Simulation summary

| Formula | Case | Theory | Remark | Result |
|---|---|---|---|---|
| NO adsorbed on the clean p(2×2) Si₀.₅Ge₀.₅(100) surface with buckled dimers | 0.82 intact molecules per nm² | rev-vdW-DF2//r²SCAN+rVV10 | the same calculation in r2SCAN+rVV10 missed its lab check; one random arrangement of the alloy; at best metastable, as a reacted form is lower in r2SCAN+rVV10; a bond of the surface opens | ΔE_ads (negative means binding) -1.43 eV |
| amorphous In-Ga-Zn-O (In:Ga:Zn = 4:2:3) | O atom (bonded to 2 In and 2 Zn; 3.15 Å from the defect) at interstitial H (charge -1; as H on metal; nearest metals Zn at 1.6 Å, In at 1.9 Å, In at 2.4 Å, In at 3.1 Å and In at 3.2 Å) | DFT (r2SCAN) | such values missed their lab check; a learned potential made the glass; usually not the lowest form at this charge; includes a lasting rearrangement of the glass | ¹⁷O quadrupolar coupling constant C_Q 2.43 MHz; EFG asymmetry parameter η 0.54 |
| gas-phase dissociation TiCp2Cl2⁺ → TiCp2Cl + Cl⁺ | - | ωB97M-V//ωB97X-D3(BJ) | not checked against measurements | reaction energy for dissociation at 0 K 7.71 eV |
| single Na adatom on suspended graphene containing a divacancy with its 4 edge atoms alternately replaced by N and O | - | rev-vdW-DF2 on r²SCAN+rVV10 geometries | not checked against measurements; leaving the opening costs more | ΔE‡ for passage through the sheet, relative to the landing site 1.12 eV |